DFT results

Crystal  Symmetry  Case  Theory  Remark  Result
tetragonal V2Fe4BeSi  P4/mmm  (201) facet, ISPIN = 1  r2SCAN  -  surface energy per unit area 3.78 J/m2
LiBa3RuNb4O15  Pmc21  (100) surface  r2SCAN  -  surface energy per unit area 0.98 J/m2
monoclinic CrGa4Ge  C2/m  -  r2SCAN  -  calculated energy band gap 0.00 eV
cubic ordered Mg0.75Zn0.25O  Pm-3m  (100) facet  r2SCAN  -  surface energy per unit area 1.02 J/m2
CrIr  P4/mmm  -  r2SCAN  -  calculated energy band gap 0.00 eV
monoclinic ordered Sn0.5Si0.5O2  P2  -  r²SCAN+rVV10  -  ΔHf -2.41 eV per atom
tetragonal NaBaAlTeO6  P4/nmm  -  r2SCAN  -  mean atomic volume 12.2 Å³ per atom
cubic W4Si3  I-43d  -  r2SCAN  -  magnetic moment per atom 0.00 μB per atom
tetragonal TaGe9  I-4  -  r2SCAN  -  largest site-resolved magnetic moment 0.48 Bohr magnetons; magnetization 0.05 T; Fermi-level spin polarization magnitude 93 %; lowest energy among non-FM spin configurations, referenced to FM 5 meV per magnetic atom
monoclinic CaCuSnS2  P21/m  -  r2SCAN  -  ΔHf -1.13 eV per atom
monoclinic Fe2GaCrO6  Cm  -  r²SCAN+U  -  mean atomic volume 10.8 Å³ per atom
orthorhombic Ti2SiN4  Cmmm  -  r2SCAN  -  density ρ 4.26 g/cc; energy relative to the most stable decomposition products 98 meV atom⁻¹; E_coh per atom 6.21 eV per atom; total DOS at the Fermi energy 0.07 per eV per atom
orthorhombic Mn3FeSi6  Pcc2  -  r2SCAN  the magnetic order is undecided  largest site-resolved magnetic moment 2.24 Bohr magnetons; magnetization 0.00 T; Fermi-level spin polarization magnitude 0.00 %
AlMo5O9  P-3  -  r²SCAN+U  -  B0 207 GPa
Mn3Si2O9  Cm  -  r²SCAN+U+rVV10  -  B0 58 GPa
cubic Zr2CrAg  Fm-3m  -  r2SCAN  -  calculated energy band gap 0.00 eV